rSCAN predicts that a sheet of ZrS2 has an ionization energy of 6.72 eV.
revPBE gives a freestanding sheet of molybdenum disulfide (MoS2) an ionization energy of 5.74 eV.